DFT results

- surface reaction CH₂NH₂_ads → CH₂_ads + NH₂_ads at the Si/Ti-terminated (0001) surface of Ti₅Si₃: rev-vdW-DF2 (remark: the program warned about an electronic state) stretched C-N bond length in the TS geometry (bond breaking) 2.09 angstrom, transition-state imaginary-mode wavenumber with immobile slab atoms, sign dropped 382 cm-1, q_Bader(ads) at the TS -0.95 e, ΔZPE‡ (forward) -0.12 eV
- elementary step CHNH* + * → CH* + NH* on Al-terminated NiAl(100): rev-vdW-DF2 stretched C-N bond length in the TS geometry (bond breaking) 2.59 angstrom, transition-state imaginary-mode wavenumber with immobile slab atoms, sign dropped 224 cm-1, q_Bader(ads) at the TS -2.76 e, ΔZPE‡ (forward) -0.11 eV